Calculated properties

Zn2Si2As3P (C2) by r2SCAN → first-neighbor distance r(Si–P) 2.27 Å, first-neighbor distance r(Si–As) 2.36 Å, first-neighbor distance r(Zn–P) 2.37 Å
monoclinic Ag2MoTe4O12 (C2/c) by r2SCAN → first-neighbor distance r(Mo–O) 1.74 Å, first-neighbor distance r(Te–O) 1.85 Å, first-neighbor distance r(Ag–O) 2.40 Å
orthorhombic KNaS (Pnma) by r2SCAN → first-neighbor distance r(Na–S) 2.81 Å, first-neighbor distance r(K–S) 3.19 Å
Ba2SnTe2S2 (P21/m) by r²SCAN+rVV10 → first-neighbor distance r(Sn–S) 2.42 Å, first-neighbor distance r(Sn–Te) 2.71 Å, first-neighbor distance r(Ba–S) 3.20 Å
hexagonal BaMo6Se6 (P-6) by r2SCAN → first-neighbor distance r(Mo–Se) 2.62 Å, first-neighbor distance r(Ba–Se) 3.41 Å
monoclinic Pu3Si2 (P21/c) by r2SCAN → d_NN(Si–Si) 2.41 Å, first-neighbor distance r(Pu–Si) 2.98 Å
Dy2V2O7 (Fd-3m) by r²SCAN+U → first-neighbor distance r(V–O) 1.94 Å, first-neighbor distance r(Dy–O) 2.16 Å
orthorhombic TeO2 (tellurium(IV) oxide) (Ima2) by r2SCAN → first-neighbor distance r(Te–O) 1.86 Å
monoclinic Sn2SeS (P21/m) by r²SCAN+rVV10 → first-neighbor distance r(Sn–S) 2.64 Å, first-neighbor distance r(Sn–Se) 2.76 Å
orthorhombic MnFeGaO4 (Imma) by r²SCAN+U → first-neighbor distance r(Ga–O) 2.00 Å, first-neighbor distance r(Mn–O) 2.01 Å, first-neighbor distance r(Fe–O) 2.03 Å
Ni2As2O7 (P1) by r²SCAN+U → first-neighbor distance r(As–O) 1.63 Å, first-neighbor distance r(Ni–O) 1.97 Å
orthorhombic OsTe2 (osmium ditelluride) (Pnnm) by r2SCAN → first-neighbor distance r(Os–Te) 2.64 Å
trigonal BaBi2O6 (P-31m) by r2SCAN → first-neighbor distance r(Bi–O) 2.11 Å, first-neighbor distance r(Ba–O) 2.73 Å
Cs2ZrO3 (Cmcm) by r2SCAN → first-neighbor distance r(Zr–O) 1.92 Å, first-neighbor distance r(Cs–O) 3.06 Å
montebrasite (LiAl(PO4)(OH)) by r2SCAN → first-neighbor distance r(H–O) 0.97 Å, first-neighbor distance r(P–O) 1.53 Å, first-neighbor distance r(Al–O) 1.85 Å, first-neighbor distance r(Li–O) 1.97 Å
NaSr3NbO6 (R-3c) by r2SCAN → first-neighbor distance r(Nb–O) 2.01 Å, first-neighbor distance r(Na–O) 2.39 Å, first-neighbor distance r(Sr–O) 2.53 Å
monoclinic LaFeGe2O7 (P21/c) by r²SCAN+U → first-neighbor distance r(Ge–O) 1.71 Å, first-neighbor distance r(Fe–O) 1.90 Å, first-neighbor distance r(La–O) 2.39 Å
orthorhombic InPO4 (indium(III) phosphate) (Pnma) by r2SCAN → first-neighbor distance r(P–O) 1.52 Å, first-neighbor distance r(In–O) 2.06 Å
trigonal NdCrTeO6 (P-31c) by r²SCAN+U → first-neighbor distance r(Te–O) 1.93 Å, first-neighbor distance r(Cr–O) 1.99 Å, first-neighbor distance r(Nd–O) 2.40 Å
orthorhombic CsNaSnO3 (Cmcm) by r2SCAN → first-neighbor distance r(Sn–O) 1.93 Å, first-neighbor distance r(Na–O) 2.32 Å, first-neighbor distance r(Cs–O) 2.97 Å
NaCa3RuO6 (R-3c) by r2SCAN → first-neighbor distance r(Ru–O) 1.96 Å, first-neighbor distance r(Na–O) 2.32 Å, first-neighbor distance r(Ca–O) 2.38 Å
Ca2Bi2O5 (P21/c) by r2SCAN → first-neighbor distance r(Bi–O) 2.08 Å, first-neighbor distance r(Ca–O) 2.27 Å
tetragonal Ca2CuFeO3S (P4/nmm) by r2SCAN → first-neighbor distance r(Fe–O) 1.89 Å, first-neighbor distance r(Ca–O) 2.23 Å, first-neighbor distance r(Cu–S) 2.39 Å
ThOS (P4/nmm) by r2SCAN → first-neighbor distance r(Th–O) 2.40 Å, first-neighbor distance r(Th–S) 2.98 Å